+1.6%-strained surface of NC–Si–S–Si–F dimers / r2SCAN ΔSCF with a full core hole / ΔEB(N 1s) -1.22 eV / shift in 2p binding energy of the Si atom on the right 1.28 eV